formula, system, method, remark, segregation energy from a substitutional site in bulk Ru (negative if bound) [eV]
Nb at the (10-12)[1-210] symmetric tilt grain boundary in hcp Ru, "substituting for Ru 1.9 Å from the boundary plane, one solute atom per 0.69 nm²", DFT-r2SCAN, this method missed its lab check, -0.12